Computed values

Crystal	Symmetry	Case	Method	Result
VTe₂	Pnnm, No. 58	-	r2SCAN+rVV10	formation energy per atom -0.53 eV per atom
V₁₁MnGa₆N₆	P31m, No. 157	double counting: fixed, bands: r2scan, kelvin: 600	r2SCAN+DMFT at 600 K with a fixed double counting	magnetic-ion PDOS normalized to the total DOS at the poorer DMFT gap edge (0 when the gap is absent or determined by a wide band) 0.00 %
CoPdZrO₆	P312, No. 149	-	r2SCAN+U	largest atom-resolved magnetic moment 0.95 μ_B; magnetization 0.00 T; magnetic energy difference ΔE = E_other − EFM (lowest-energy other order) -5 meV per magnetic atom
Li₂Mn₂(SO₄)₃	Pbcn, No. 60	-	r2SCAN+U	volume per atom 12.8 Å³/atom
Fe2TiS4	P-3m1	-	r²SCAN	ρ_calc 3.46 g cm⁻³; signed distance to the hull of all other phases (positive above) 59 meV/atom; energy of cohesion 4.59 eV per atom; density of states at the Fermi energy 0.44 per eV per atom
CsFeO₂	Cmce, No. 64	-	HSE	volume per atom 20.1 Å³/atom
CoIr₂S₅	P2₁/m, No. 11	-	HSE06+D3	magnetic moment 0.00 μ_B/atom
La2SbO5	P-1	-	r2SCAN+rVV10	ρ_calc 6.17 g cm⁻³; signed distance to the hull of all other phases (positive above) 84 meV/atom; energy of cohesion 6.16 eV per atom